When the reaction Ru(EtCp)2 → C14H17Ru* + H* (by C-H scission; Ru(EtCp)2 = bis(ethylcyclopentadienyl)ruthenium) at a full inhibitor layer of benzenethiol (bound by PhSH → C6H5* + S* + ½ H2; 1.9 per nm²), less one molecule per cell, on bare Ru(0001) (1.57 nm² cell) is calculated with r2SCAN+rVV10 (remark: an unconfirmed saddle; the inhibitors move aside, over an unknown barrier), the net Bader charge of the reacting Ru atom at the TS is 0.11 e, the net Bader charge of the reacting C atom at the TS is -0.27 e and the net Bader charge of the reacting H atom at the TS is 0.02 e.